Within optB88-vdW//rev-vdW-DF2, SiHCl2_ad on the NiSi(111) facet terminated by both Ni and Si and already bearing Cl adatoms at an areal density of 6.9 nm⁻² (1.16 nm² cell) (remark: the same calculation in rev-vdW-DF2 missed its lab check on clean surfaces) is found to have a formation energy referenced to gas-phase HCl, SiH4 and H2 of -1.82 eV and a ΔΔE_ads vs. clean surface (positive = weaker binding) of 0.93 eV.
Cleavage on the (211) plane of Nb (Im-3m) (cut between atomic planes 1.35 Å apart) was studied in r²SCAN+rVV10 on r²SCAN geometries (remark: not checked against measurements; r2SCAN probably overstates the clean faces' magnetism), where its Griffith work of fracture after relaxation in a 1×1 in-plane cell (both fracture surfaces together) equals 5.59 J m-2, its rigid decohesion energy (sum over both surfaces, no relaxation) equals 5.88 J m-2 and its ideal cleavage strength (rigid separation, estimated at the opening where the r2SCAN stress peaks) equals 29.0 GPa.
Within HSE, a Ge vacancy near the heterointerface of Si0.5Ge0.5 coherently grown on Si(001) (7.7 Å into the Si0.5Ge0.5 from interface 1, at a site bonded to 3 Ge + 1 Si) (remark: one site in one model; a nearby site is lower; a lower state of another sort isn't counted; the defect moves or rebonds away from this site; this method missed its lab check) is found to have a -1/-2 trap level above the Si0.5Ge0.5 valence band edge of 0.40 eV, a depth of the (-1/-2) level below the Si0.5Ge0.5 conduction band minimum of 0.34 eV, an Et − Ev (-1/-2), Si of 0.91 eV and a (-1/-2) charge transition level below the CBM of Si of 0.22 eV.
Within HSE06 ΔSCF on r²SCAN geometries, an In atom (with a share of the trapped electrons; neighbours O at 2.08, 2.11 and 2.18 Å; nearest metal Ga at 2.71 Å; 1.66 Å from the defect) at an O vacancy (charge 0; the missing O was bonded to 2 In and 1 Ga; nearest metals Ga at 1.5 Å, In at 1.7 Å, In at 2.5 Å, Ga at 2.8 Å and Zn at 3.1 Å) in amorphous 2:3:1 indium-gallium-zinc oxide (remark: not checked against measurements; a learned potential made the glass) is found to have an In 3d binding energy relative to the average for indium in the defect-free film of -0.31 eV.
Rh migration by the vacancy mechanism in TaC (Fm-3m) (on C's site, paired with a vacancy of C) was studied in r²SCAN, where its Q_Bader(Rh), lowest-energy state equals -1.36 e, its magnetic moment of Rh in the lowest-energy state equals 0 μ_B, its defect relaxation volume in the ground state equals 11.6 Å^3, its shortest Rh–Ta interatomic distance in the most stable configuration equals 2.44 angstrom and its shortest Rh–C interatomic distance in the most stable configuration equals 3.16 angstrom.
Within LAK on r²SCAN geometries, cubic SrTiO3 (Pm-3m) containing 2.1×10²¹ cm⁻³ substitutional Ta on Ti sites (12.5% site fraction) (periodic array of neutral dopants, at the undoped r2SCAN lattice, no spin-orbit coupling) (remark: the same calculation in HSE06 missed its lab check; forms that distort the whole host were lower) is found to have a computed shift in band-gap energy when the undoped host is given as many electrons, balanced by a uniform positive background charge of 0.181 eV, a Drude effective mass of the pure host with as many conduction electrons on a homogeneous positive background of 0.824 mₑ and an unscreened ħω_p (undoped host, same electron count, jellium background) of 1.87 eV.
The etch step H(g) → H (on the site's neighbour Si), with the surface's Si-Si parted (the first reaction of H• near the Sn-Si back bond of (*Si)2(*SiH)SnH; Sn in place of the reacting Si atom) on (100) silicon with a 2×1 dimer reconstruction and every dimer atom singly H-terminated (1.18 nm² cell) was studied in HSE06-D3(BJ)//r²SCAN+rVV10 (remark: its k-points omit Γ, so the gap may be too wide), where its computed HOMO–LUMO gap of the thin slab before the step, including surface states equals 2.08 eV, its vacuum-referenced highest occupied eigenvalue of the slab prior to the step equals -5.39 eV, its lowest unoccupied level of the slab relative to the vacuum level before reaction equals -3.31 eV and its computed bandgap of the thin slab with surface states in the adsorbed-product configuration equals 1.18 eV.
Within RPBE, diffusion of the Si vacancy along the coincidence interface of tetragonal MoSi2(110) with bcc Ta(110) (matched at 3:7 surface cells, rotated by 24.7°, Ta strained by 1.4% and -3.1%) (remark: the same calculation in r2SCAN missed its lab check; an idealized interface) is found to have a migration barrier in the easiest direction minus the bulk's, plus the segregation energy of 0.10 eV.
silver (Ag) (Fm-3m, no. 225) (in tension along [100], other stresses relaxed) was studied in r²SCAN (remark: past the first instability in r2SCAN), where its lowest vibrational frequency of a small supercell strained 12.5% in tension (rigid translations removed, imaginary shown as negative) equals 0.95 THz, its lowest vibrational frequency of a small supercell strained 20% in tension (rigid translations removed, imaginary shown as negative) equals -0.78 THz and its lowest vibrational frequency of a small supercell strained 30% in tension (rigid translations removed, imaginary shown as negative) equals -1.69 THz.
Within PBEsol on HSE06 geometries, In on Sn's site in rutile SnO2 (P42/mnm) (charge +1, spin 1, about C2v symmetry, nucleus: In with 6 O at 2.06 to 2.31 Å, part of the defect, 2.3 Å from the atom with the most spin) (remark: not a gapped ground state in this method) is found to have a ¹¹⁵In nuclear quadrupole coupling constant of 187 MHz and an integrated spin magnetization in the atom's Voronoi volume of -0.007 electrons.
The point defect Br_O in baddeleyite-type hafnia (charge 0, spin 1/2, on the O site with 3 Hf at a mean 2.08 Å, about C1 symmetry, nucleus: Hf with 6 O at 2.08 to 2.24 Å and 1 Br at 2.49 Å, with the most spin) was studied in PBEsol on HSE06 geometries, where its integrated spin magnetization in the atom's Voronoi volume equals 0.283 electrons.
Re on Al's site in wurtzite AlN (P63mc) (net spin 2 μB at charge +2 and 1 μB at charge +1) was studied in r²SCAN (remark: this method missed its lab check), where its (+2/+1) CTL above the VBM equals 1.92 eV and its (+2/+1) CTL below the CBM equals 2.98 eV.
Within RPBE//r²SCAN+rVV10, the reaction Zn* + F* + Sn(acac)2(g) → Zn(acac)* + SnF(acac)(g) at a top Zn atom (originally bonded to 5 F) on (101) ZnF2 (1.32 nm² cell) (remark: not checked against measurements) is found to have a ΔE_rxn for the ligand-uptake step of -0.28 eV.
Within HSE06 on r²SCAN geometries, an O atom (bonded to 3 In and 1 Ga; 3.34 Å from the defect) at interstitial H (charge -1; as a hydroxyl; nearest metals In at 2.5 Å, In at 2.6 Å, In at 2.8 Å, In at 3.0 Å and In at 3.3 Å) in amorphous In-Ga-O with In:Ga = 3:1 (remark: such values missed their lab check; a learned potential made the glass; it may ionize in a larger cell; metals trap two of the electrons, and in HSE06 such forms are almost never as stable as charge +1) is found to have a ¹⁷O quadrupolar coupling constant C_Q of -3.23 MHz.
Hf0.75Zr0.25O2:Ca (Pca2₁, 3.12% cation-site substitution, 1.56% of O sites vacant for charge balance) (stress-free, one quasi-random Hf23Zr8CaO63 cell) was studied in GGA-PBEsol (remark: not checked against measurements), where its bulk modulus (Voigt–Reuss–Hill average) equals 212 GPa and its Hill average of the shear modulus, μH equals 104 GPa.
the metathesis reaction Ti(CH3)Cl3 + BCl3 → TiCl4 + BCl2CH3 in the gas phase was studied in ωB97X-D3(BJ), where its ΔS of reaction at 1 bar and 298 K equals -3.3 J/(mol K) and its zero-point vibrational energy contribution to the heat of reaction equals 5.2 kJ mol⁻¹.
A Ga atom (with a share of the trapped electrons; neighbours O at 1.84, 1.92 and 1.99 Å; nearest metal In at 2.58 Å; 4.33 Å from the defect) at interstitial H (charge -1; as a hydroxyl; nearest metals Ga at 2.4 Å, In at 2.7 Å, Ga at 2.8 Å, Ga at 3.1 Å and Ga at 3.2 Å) in amorphous In-Ga-O with In:Ga = 1:2 was studied in HSE06 ΔSCF on r²SCAN geometries (remark: not checked against measurements; a learned potential made the glass; metals trap two of the electrons, and in HSE06 such forms are almost never as stable as charge +1; includes a lasting rearrangement of the glass; without the cell's charged background, about 0.2 eV higher per unit of positive charge), where its Ga 2p binding energy relative to the average for gallium in the defect-free film equals -0.88 eV.
Within r²SCAN+rVV10 with HSE06 band edges, the point defect Fe_Bi in rhombohedral bismuth telluride (R-3m, no. 166) (remark: not converged with the cell's size; such peaks were too low in GaN; this method missed its lab check on levels) is found to have an emission peak energy for radiative electron capture in charge state 0 of 0.25 eV.
Within LAK on r²SCAN geometries, InAlP2(P-4m2):S_P 3.12%, 6.8×10²⁰ cm⁻³ (ordered alloy, periodic array of neutral dopants, at the undoped r2SCAN lattice, no spin-orbit coupling) (remark: the same calculation in HSE06 missed its lab check) is found to have a computed Eg(doped) − Eg(undoped), taken between host-like band edges of 0.012 eV.
the elementary step N2O* → NO* + N* on Cl-covered Ru(0001) with 5.9 preadsorbed Cl atoms per nm² (1.02 nm² cell) was studied in harmonic transition-state theory on rev-vdW-DF2 (remark: this method missed its lab check on clean surfaces' barriers), where its log10(k1/s⁻¹), forward step, T = 200 °C equals 10.9, its log10(k1/s⁻¹), forward step, T = 300 °C equals 11.1, its log10(k1/s⁻¹), forward step, T = 400 °C equals 11.2, its base-10 logarithm of the per-site reverse rate constant in s⁻¹ at 300 °C and unit coverages equals -5.1 and its log10 of the reactive sticking probability at 300 °C, assuming no blocking by the layer equals 0.0.
Within RPBE//rev-vdW-DF2, the dissociation of adsorbed IrCl(CO)3 into adsorbed Ir(CO)3 and Cl on NH-precovered Ir(111) (5.8 NH per nm²) (1.03 nm² cell) (remark: the saddle has no imaginary mode on a rigid slab) is found to have a saddle-point energy with respect to the gaseous reactant of -0.57 eV and a coverage-induced shift of the transition-state energy from its clean-surface value, both relative to the gas phase of 0.87 eV.
Within ωB97M-V/SMD//B3LYP-D4 with 12 explicit outer waters and a learned potential's vibrations, the aqueous conversion of [Co(C6H15NO3)(H2O)2]²⁺ (octahedral, quartet, ligand bound by 3 alcohol OH and 1 amine N, protonated at coordinated alcohol O ×3) to [Co(C6H15NO3)(H2O)5]²⁺ (octahedral, quartet, ligand bound by 1 alcohol O, protonated at alcohol O ×2 and amine N) (balanced by liquid water; ligand, in any protonation state: triethanolamine) (remark: not checked against measurements; unsure by about 10 kJ/mol) is found to have a change in standard Gibbs free energy at 25 °C of 15.0 kJ mol⁻¹.
Al on Ga's site next to a vacancy of Ga in wurtzite GaN (P63mc) (charge -2, C1 symmetry) was studied in HSE06 at r²SCAN's lattice, where its shortest Al–N bond length at the defect equals 1.799 angstrom.
F on O's site next to interstitial F in InGaZnO4 (P2/m) (with its cations ordered, on the O site with 2 Ga + 2 Zn neighbours at a mean 1.99 Å, net spin 1 μB at charge +1 and 0 μB at charge 0) was studied in HSE (remark: such values missed their lab check), where its effective phonon energy ħΩ in charge state +1, along the +1/0 configuration coordinate equals 22 meV, its E_rel (q = 0, from the q = +1 geometry) equals 1.59 eV, its Huang–Rhys factor S for relaxation in charge state 0 from the geometry of charge state +1 equals 46, its effective phonon energy ħΩ in charge state 0, along the +1/0 configuration coordinate equals 31 meV and its emission FWHM at 0 K for electron capture in charge state +1 equals 0.55 eV.
The point defect Fe_N in Ta5N6 (P6_3/mcm, no. 193) was studied in PBEsol on r²SCAN geometries (remark: not checked against measurements), where its Fe impurity formation energy, referenced to bulk Fe and N2 equals 3.62 eV.
Interstitial Mg in galena (PbS) (Fm-3m) was studied in HSE, where its nearest-neighbor Mg-S distance (charge state +2) equals 2.46 angstrom.
P on Si's site next to a vacancy of Si in zinc-blende SiGe (F-43m) (an ordered alloy, net spin 0 μB at charge +1 and 1 μB at charge 0) was studied in HISS (remark: the same atoms are lower as another defect; the spin is unsure; a lower electronic state was found; the carrier changes its orbital on the way; such barriers missed their lab check, and real ones can be far lower), where its Marcus activation energy for electron capture by the defect in charge state +1 equals 1.20 eV and its hole capture barrier from Marcus theory (initial charge state 0) equals 0.00 eV.
Within HSE06 on r²SCAN geometries, a Zn atom (neighbours O at 1.86, 1.95, 1.96 and 2.10 Å; nearest metal Zn at 2.62 Å; 2.49 Å from the defect) at interstitial H (charge +1; as a hydroxyl; nearest metals Zn at 2.4 Å, Zn at 2.5 Å, Zn at 2.6 Å, Zn at 2.8 Å and Zn at 2.8 Å) in amorphous Ga-Zn oxide (Ga:Zn = 1:5) (remark: such values missed their lab check; a learned potential made the glass) is found to have a C_Q(⁶⁷Zn) of 26.1 MHz and a ηQ of 0.55.
rutile GeO2 (P42/mnm) with Sn on 4.17% of the Ge sites (1.5×10²¹ cm⁻³) (periodic array of neutral dopants, at the undoped r2SCAN lattice, no spin-orbit coupling) was studied in TASK on r²SCAN geometries (remark: the same calculation in HSE06 missed its lab check), where its computed Eg(doped) − Eg(undoped), taken between host-like band edges equals 0.097 eV.
Within rev-vdW-DF2//r²SCAN+rVV10, the reaction O-H* + O-PCl2* → (O)2PCl* + HCl (later ligand exchange; following O-H* + PCl3 → O-PCl2* + HCl; the grafted P is bonded to one O of the surface) on amorphous SiO2 with 4.1 OH/nm² (1.45 nm² cell) (remark: r2SCAN+rVV10 missed its lab check on barriers; one patch of a glass that a learned potential made) is found to have an activation energy of 1.03 eV and a backward barrier from the adsorbed products of 1.02 eV.
Within DD-PBE0 on r²SCAN geometries, a-C:H (36% H) containing one added Sn atom (mean over cells' lowest sites) (remark: not checked against measurements; the glass is a bond-switching model; charge or spin leaves the guest in some cells) is found to have a (+1/0) CTL above the VBM of 0.63 eV.
Within binary-encounter-Bethe (BEB) theory on G0W0 levels//ωB97X-D3(BJ), gaseous AlCl3(SMe2) (name: trichloro(dimethyl sulfide)aluminium) (remark: not checked against measurements) is found to have an electron energy at the peak of the ionisation cross section of 68 eV.